Calculated properties

r2SCAN+rVV10 predicts that Ca₃H₄Br₂ (space group No. 139) has a V/N of 17.2 Å³/atom. DFT (r2SCAN) gives Mg6Hg5 (space group Ibam) a planar-surface α_s of 16 %, a −ε_1/ε_2 at 633 nm of 1.59, a reflectance (633 nm) of 83 %, a daylight transmittance at a film thickness of 10 nm of 20 %, an absolute reflectance anisotropy between polarizations at 633 nm of 1 points and a principal plasma energy ratio ħω_p,mid/ħω_p,max of 0.89. PET-OMAD gives CaPdAs (space group No. 189) a (∂P/∂T)_V at 300 K (MLIP) of 4.10 MPa/K. r2SCAN+rVV10 gives Ba₃SrPtHg₃ (space group No. 166) a theoretical density of 8.50 g/cm³, a formation energy ΔE_cp relative to the most competing phases of 76 meV atom⁻¹, a cohesion energy of 2.71 eV per atom and a DOS at E_F of 0.68 per eV per atom. hybrid DFT (HSE06) predicts that Ca₃GeS₄ (space group No. 160) has a V/N of 23.1 Å³/atom. r2SCAN with independent particles and HSE06's gap, at 589 nm gives Ba₃Ti₂O₇ (space group No. 139) an optical birefringence at λ = 589 nm (provided ħω is below the direct bandgap) of 0.043 and a refractive index n at 589 nm (below the direct band gap) of 2.26. DFT (r2SCAN) predicts that Cs₂HgF₄ (space group No. 139) has a V/N of 22.4 Å³/atom. DFT-PBEsol predicts that SrIn₅Sn₂ (space group No. 139) (wavelength: 532, thickness: 10) has a CIELAB chroma C*_ab of 1, a planar-surface α_s of 15 %, a daylight transmittance at a film thickness of 10 nm of 19 %, a hyperbolic bandwidth of 0.00 eV and an absolute reflectance anisotropy between polarizations at 532 nm of 1 points.